delafossite CuInO2 (R-3m), Re substituting for In, 1 in 7 by r²SCAN-L (remark: doubtful: it includes the strain energy of another functional's geometry) -> substitution energy 2.54 eV
AlCoSi (P2$_1$/m, no. 11), Cu$_{\mathrm{Co}}$ defect, 1 in every 12 substituted by HSE06 hybrid DFT -> density of electronic states g(E) within roughly 0.4 eV on either side of the Fermi level 0.322 states/eV per atom
GaZnTi (P$\bar{6}$m2, no. 187) by r2SCAN meta-GGA -> density of electronic states g(E) within roughly 0.2 eV on either side of the Fermi level 0.394 states/eV per atom, average band velocity magnitude at E$_F$ 3.735 10⁵ m/s
PtSi (I4/mcm, no. 140), (1 0 1) face, 8.0 Å slab by r2SCAN meta-GGA -> density of electronic states g(E) within roughly 0.2 eV on either side of the Fermi level 0.444 states/eV per atom